Compound & Symmetry & System & Functional & Remark & Result \\
\hline
Cd2Sn4S3Se3 & P2/m & - & r2SCAN & doubtful: it includes the strain energy of another functional's geometry & formation energy from the elements -0.5 eV/atom \\
cubic NaO₃F & P2₁3, #198 & - & SevenNet-l3i5 (machine-learned potential) & - & cell volume per atom 14 Å³ per atom \\
CaCl₂ & - & isolated sheet & revPBE+D3(BJ) & - & calculated minimum vertical band gap 6.130 eV \\
cubic SnSi₇ & P-43m, #215 & - & PBE & - & calculated band gap 0.2 eV \\
monoclinic Fe₂CoPdNi₄ & C2/m, #12 & - & EAM (force field) & without LO-TO splitting & top zone-centre optical mode 302 cm-1 \\
orthorhombic Co₃RuSi₈ & Pmmm, #47 & - & PET-OMat-S (machine-learned potential) & - & cell volume per atom 14 Å³ per atom \\
trigonal ScGe₂SbTe₅ & P3m1, #156 & +1% uniaxial strain along [11-20] & PBE0 & doubtful: the k-points may have missed a band edge, or a crossing of bands & calculated band gap 1.2 eV \\
tetragonal Na₄LiBr₅ & I4/mmm, #139 & - & r2SCAN & - & average electron effective mass 0.34 mₑ \\